{"compound": "RbZnPS4", "space_group": "I-4", "method": "r²SCAN+rVV10", "net moment [μB/atom]": 0.00}
{"compound": "Rb2SiSb2", "space_group": "Ibam", "method": "r²SCAN+rVV10", "net moment [μB/atom]": 0.00}
{"compound": "Na4Ba5W7O28", "space_group": "P-4", "method": "r2SCAN", "net moment [μB/atom]": 0.00}
{"compound": "alpha-LiGaO2", "space_group": "R-3m", "method": "HSE06", "net moment [μB/atom]": 0.00}
{"compound": "Sc2BC2", "space_group": "I4/mmm", "method": "r2SCAN", "net moment [μB/atom]": 0.00}
{"compound": "cuprous chloride (CuCl)", "space_group": "I4/m", "method": "r2SCAN", "net moment [μB/atom]": 0.00}
{"compound": "Pb2HfTiO6", "space_group": "I4mm", "method": "HSE06", "net moment [μB/atom]": 0.00}
{"compound": "NbSi2P4H", "space_group": "P63/mmc", "method": "r²SCAN+rVV10", "net moment [μB/atom]": 0.00}